DFT results

When Ga-doped ZnO (P63mc, 2.78% of Zn sites substituted, 1.2×10²¹ cm⁻³) (periodically repeated neutral dopants, lattice constants fixed at the undoped r2SCAN values, no SOC) is calculated with HSE06 on r2SCAN geometries (remark: not checked against measurements), the number of conduction electrons per impurity atom is 1 and the calculated bandgap of the undoped material is 2.514 eV.
We ran TASK on r2SCAN geometries on In2O3 (Ia-3) with Ta on 3.12% of the In sites (9.5×10²⁰ cm⁻³) (periodic array of neutral dopants, site beside 6 O, at the undoped r2SCAN lattice, site symmetry 2, no spin-orbit coupling) (remark: not checked against measurements; another form is close in energy, and other methods may prefer it) and found that its number of conduction electrons per impurity atom is 2.
When In2O3 (Ia-3) with Ti on 6.25% of the In sites (1.9×10²¹ cm⁻³) (periodic array of neutral dopants, site beside 6 O, at the undoped r2SCAN lattice, site symmetry 2, no spin-orbit coupling) is calculated with HSE06 on r2SCAN geometries (remark: not checked against measurements; another form is close in energy, and other methods may prefer it; one dopant per cell can't show mixed charge states), the number of conduction electrons per impurity atom is 1.
When GaAs (F-43m) at a substitutional Sn doping level of 3.4×10²⁰ cm⁻³ (Ga-site dopant fraction x = 1.56%) (periodically repeated neutral dopants, lattice constants fixed at the undoped r2SCAN values, no SOC) is calculated with LAK on r2SCAN geometries (remark: not checked against measurements), the number of conduction electrons per impurity atom is 1.
We ran HSE06 on r2SCAN geometries on 3C-SiC (F-43m) containing 1.8×10²¹ cm⁻³ of substitutional P_C (3.7% of the C sublattice) (periodically repeated neutral dopants, lattice constants fixed at the undoped r2SCAN values, no SOC) (remark: not checked against measurements) and found that its number of conduction electrons per impurity atom is 1 and its calculated bandgap of the undoped material is 2.224 eV.
We ran TASK on r2SCAN geometries on heavily antimony-doped 3C-SiC (F-43m) with 0.926% silicon-site substitution (4.5×10²⁰ cm⁻³) (periodically repeated neutral dopants, lattice constants fixed at the undoped r2SCAN values, no SOC) (remark: not checked against measurements) and found that its number of conduction electrons per impurity atom is 1.
We ran LAK on r2SCAN geometries on Si:Sb (Fd-3m, [Sb] = 2.3×10²⁰ cm⁻³, 0.463% of Si sites) (periodically repeated neutral dopants, lattice constants fixed at the undoped r2SCAN values, no SOC) (remark: not checked against measurements) and found that its number of conduction electrons per impurity atom is 1.
We ran HSE06 on r2SCAN geometries on the Fd-3m germanium host with bismuth impurities at 3.12% occupancy of the Ge site (1.4×10²¹ cm⁻³) (periodic dopants in charge state q = 0, undoped lattice parameters from r2SCAN, w/o SOC, CB edge taken as Ec(L)) (remark: not checked against measurements) and found that its number of conduction electrons per impurity atom is 1.
We ran LAK on r2SCAN geometries on the Fd-3m silicon host with bismuth impurities at 3.12% occupancy of the Si site (1.5×10²¹ cm⁻³) (periodically repeated neutral dopants, lattice constants fixed at the undoped r2SCAN values, no SOC) (remark: not checked against measurements) and found that its number of conduction electrons per impurity atom is 1.
We ran r2SCAN meta-GGA on 3C-SiC (F-43m) with Te on 1.56% of the C sites (7.6×10²⁰ cm⁻³) (periodic array of neutral dopants, at the undoped r2SCAN lattice, no spin-orbit coupling) (remark: not checked against measurements) and found that its number of conduction electrons per impurity atom is 2.
We ran r2SCAN meta-GGA on Ge:As (Fd-3m, [As] = 6.8×10²⁰ cm⁻³, 1.56% of Ge sites) (periodic dopants in charge state q = 0, undoped lattice parameters from r2SCAN, w/o SOC, CB edge taken as Ec(L)) (remark: not checked against measurements) and found that its number of conduction electrons per impurity atom is 1.
When fluorine-doped R3m InGaZnO4 with a dopant concentration of 3.1×10²¹ cm⁻³ (6.25% of the oxygen sites) (crystal with Ga and Zn in separate layers, periodic array of neutral dopants, site beside 1 Ga and 3 Zn, at the undoped r2SCAN lattice, site symmetry 3m, no spin-orbit coupling) is calculated with r2SCAN meta-GGA (remark: not checked against measurements; another form is close in energy, and other methods may prefer it), the number of conduction electrons per impurity atom is 1.
We ran r2SCAN meta-GGA on hydrogen-doped SnO2 (space group P42/mnm) with 3.12% of the oxygen substituted (1.7×10²¹ dopant atoms/cm³) (periodically repeated neutral dopants, lattice constants fixed at the undoped r2SCAN values, no SOC) (remark: not checked against measurements) and found that its number of conduction electrons per impurity atom is 1.
We ran TASK on r2SCAN geometries on GaN:Si (P6₃mc) with [Si] = 6.1×10²⁰ cm⁻³ (1.39% of Ga sites) (periodically repeated neutral dopants, lattice constants fixed at the undoped r2SCAN values, no SOC) (remark: not checked against measurements) and found that its number of conduction electrons per impurity atom is 1.
We ran TASK on r2SCAN geometries on phosphorus-doped 4H-SiC (P6_3mc) containing 1.3×10²¹ cm⁻³ of substitutional P_Si (2.78% of that sublattice) (dopants: neutral and periodic, site: quasi-cubic, neighbors: 4 C, lattice: undoped r2SCAN, site symmetry: 3m, SOC: off) (remark: not checked against measurements; another form is close in energy, and other methods may prefer it) and found that its number of conduction electrons per impurity atom is 1.
We ran TASK on r2SCAN geometries on β-Ga2O3 (C2/m) with Sn on 1.67% of the Ga sites (6.3×10²⁰ cm⁻³) (periodic array of neutral dopants, site beside 6 O, at the undoped r2SCAN lattice, site symmetry m, no spin-orbit coupling) (remark: not checked against measurements) and found that its number of conduction electrons per impurity atom is 1.